Ga4NP2Sb (Pmm2), neutral Ga vacancy (next to 2 N), 32-atom cell by r²SCAN => mean radial shift ⟨Δr⟩ of the defect's first neighbours (negative if inward) 0.240 Å, largest host-atom relaxation distance 0.483 Å
CaMn2NAs (Cmcm), neutral Mn-on-Ca antisite, 30-atom cell by r²SCAN => mean radial shift ⟨Δr⟩ of the defect's first neighbours (negative if inward) -0.027 Å, largest host-atom relaxation distance 0.165 Å
CrNi14Cu (P4/mmm), neutral Cr-on-Ni antisite (site 1 of 5), 32-atom cell by PBEsol (remark: doubtful) => mean radial shift ⟨Δr⟩ of the defect's first neighbours (negative if inward) -0.012 Å, largest host-atom relaxation distance 0.020 Å
Ag1 Au7 Sb2 Sn2 (C2/m), neutral antimony-site vacancy, 24-atom simulation cell by PBEsol => mean radial shift ⟨Δr⟩ of the defect's first neighbours (negative if inward) -0.019 Å, largest host-atom relaxation distance 0.099 Å
Mo3 Re1 S7 Te1 (Pm), neutral molybdenum-site vacancy (next to 4 S and 2 Te), 24-atom simulation cell by rVV10 => mean radial shift ⟨Δr⟩ of the defect's first neighbours (negative if inward) -0.038 Å, largest host-atom relaxation distance 0.330 Å
Hf1 O6 Si1 Sn2 (R3), neutral hafnium-site vacancy, 40-atom simulation cell by rVV10 => mean radial shift ⟨Δr⟩ of the defect's first neighbours (negative if inward) -0.020 Å, largest host-atom relaxation distance 0.223 Å
Ge2 Pt1 (P-1), neutral platinum-site vacancy, 36-atom simulation cell by r²SCAN => mean radial shift ⟨Δr⟩ of the defect's first neighbours (negative if inward) -0.090 Å, largest host-atom relaxation distance 0.444 Å
Mo3VS6Se2 (Cm), neutral S vacancy (site 6 of 6), 24-atom cell by r2SCAN+D3(BJ) => mean radial shift ⟨Δr⟩ of the defect's first neighbours (negative if inward) 0.047 Å, largest host-atom relaxation distance 0.175 Å
ordered In0.75Al0.25As (Amm2), neutral indium-site vacancy (site 2 of 2), 32-atom simulation cell by r²SCAN => mean radial shift ⟨Δr⟩ of the defect's first neighbours (negative if inward) -0.305 Å, largest host-atom relaxation distance 0.371 Å
Ir5In2Sn5 (I4mm), neutral In-on-Ir antisite (9-fold site), 36-atom cell by r²SCAN => mean radial shift ⟨Δr⟩ of the defect's first neighbours (negative if inward) 0.115 Å, largest host-atom relaxation distance 0.317 Å
Ga2S2Se (I41md), neutral Ga vacancy, 40-atom cell by HSE06 => mean radial shift ⟨Δr⟩ of the defect's first neighbours (negative if inward) -0.434 Å, largest host-atom relaxation distance 1.091 Å
PdZn3 (I4/mmm), neutral Pd vacancy, 36-atom cell by r²SCAN => mean radial shift ⟨Δr⟩ of the defect's first neighbours (negative if inward) -0.033 Å, largest host-atom relaxation distance 0.191 Å
S3 Ta1 Te1 W1 (P1), neutral tellurium-on-tantalum antisite (6-fold site), 24-atom simulation cell by r2SCAN+rVV10 => mean radial shift ⟨Δr⟩ of the defect's first neighbours (negative if inward) 0.138 Å, largest host-atom relaxation distance 0.203 Å
La2AlSi2 (P4/mbm), neutral Al vacancy, 30-atom cell by r²SCAN => mean radial shift ⟨Δr⟩ of the defect's first neighbours (negative if inward) 0.097 Å, largest host-atom relaxation distance 0.110 Å
BaTiO3 (C2/m), neutral O vacancy (site 2 of 3), 30-atom cell by r²SCAN => mean radial shift ⟨Δr⟩ of the defect's first neighbours (negative if inward) 0.066 Å, largest host-atom relaxation distance 1.406 Å
spinel HgCr2Se4, neutral chromium-site vacancy, 28-atom simulation cell by r²SCAN => mean radial shift ⟨Δr⟩ of the defect's first neighbours (negative if inward) 0.034 Å, largest host-atom relaxation distance 0.099 Å
Al1 Ga1 P1 Sb1 (P-4m2), neutral aluminum-on-gallium antisite, 32-atom simulation cell by r²SCAN => mean radial shift ⟨Δr⟩ of the defect's first neighbours (negative if inward) 0.002 Å, largest host-atom relaxation distance 0.011 Å
Rb2ZnAsH (P21/m), neutral Rb vacancy (17-fold site), 30-atom cell by r²SCAN (remark: doubtful: a label or description may not fit the structure that was computed) => mean radial shift ⟨Δr⟩ of the defect's first neighbours (negative if inward) 0.154 Å
Al6 Ru1 Si2 (P31m), neutral aluminum-on-silicon antisite, 27-atom simulation cell by r²SCAN => mean radial shift ⟨Δr⟩ of the defect's first neighbours (negative if inward) 0.041 Å, largest host-atom relaxation distance 0.124 Å
Al2 In1 N2 P1 (Cm), neutral phosphorus-site vacancy (next to 4 Al), 36-atom simulation cell by r²SCAN => mean radial shift ⟨Δr⟩ of the defect's first neighbours (negative if inward) -0.053 Å, largest host-atom relaxation distance 0.324 Å
RuNiAl12 (Amm2), neutral Al vacancy (next to 9 Al, 1 Ni and 1 Ru), 28-atom cell by r²SCAN (remark: doubtful: a label or description may not fit the structure that was computed) => mean radial shift ⟨Δr⟩ of the defect's first neighbours (negative if inward) -0.253 Å, largest host-atom relaxation distance 2.517 Å
Ge2Si2C (Cm), neutral C vacancy (site 1 of 2), 50-atom cell by r²SCAN => mean radial shift ⟨Δr⟩ of the defect's first neighbours (negative if inward) -0.175 Å, largest host-atom relaxation distance 0.888 Å
C3 Hf5 Si2 (C2/m), neutral silicon-site vacancy, 30-atom simulation cell by r²SCAN => mean radial shift ⟨Δr⟩ of the defect's first neighbours (negative if inward) -0.022 Å, largest host-atom relaxation distance 0.074 Å
Co1 Mo1 Ru5 W1 (Amm2), neutral tungsten-on-cobalt antisite, 32-atom simulation cell by r²SCAN => mean radial shift ⟨Δr⟩ of the defect's first neighbours (negative if inward) 0.047 Å, largest host-atom relaxation distance 0.115 Å
Mg3 S4 Se2 Zn3 (Cm), neutral sulfur-site vacancy (site 2 of 4), 36-atom simulation cell by HSE06 => mean radial shift ⟨Δr⟩ of the defect's first neighbours (negative if inward) -0.236 Å, largest host-atom relaxation distance 0.436 Å
Ta2Mo2S3Se5 (P3m1), neutral S-on-Se antisite (site 1 of 5), 48-atom cell by r2SCAN+rVV10 => mean radial shift ⟨Δr⟩ of the defect's first neighbours (negative if inward) -0.030 Å, largest host-atom relaxation distance 0.030 Å
Ba2 O6 Pd1 Zr1 (Fm-3m), neutral oxygen-site vacancy, 40-atom simulation cell by r²SCAN => mean radial shift ⟨Δr⟩ of the defect's first neighbours (negative if inward) -0.089 Å, largest host-atom relaxation distance 0.224 Å
Cu3 Ni8 (C2/m), neutral copper-site vacancy (next to 2 Cu and 10 Ni), 33-atom simulation cell by r²SCAN => mean radial shift ⟨Δr⟩ of the defect's first neighbours (negative if inward) -0.039 Å, largest host-atom relaxation distance 0.051 Å
Pt1 Si1 Ti1 (P63mc), neutral titanium-on-silicon antisite, 36-atom simulation cell by r²SCAN => mean radial shift ⟨Δr⟩ of the defect's first neighbours (negative if inward) 0.043 Å, largest host-atom relaxation distance 0.084 Å
Co1 Ni2 Si10 Ti2 (R-3m), neutral silicon-site vacancy (next to 3 Ni, 6 Si and 1 Ti), 45-atom simulation cell by r²SCAN => mean radial shift ⟨Δr⟩ of the defect's first neighbours (negative if inward) -0.035 Å, largest host-atom relaxation distance 0.166 Å
Pt1 V1 Zr2 (P4/mmm), neutral vanadium-site vacancy, 32-atom simulation cell by r²SCAN => mean radial shift ⟨Δr⟩ of the defect's first neighbours (negative if inward) -0.078 Å, largest host-atom relaxation distance 0.078 Å
Ca1 Mg1 Sr14 (P4/mmm), neutral strontium-site vacancy (site 5 of 5), 32-atom simulation cell by r²SCAN => mean radial shift ⟨Δr⟩ of the defect's first neighbours (negative if inward) -0.063 Å, largest host-atom relaxation distance 0.644 Å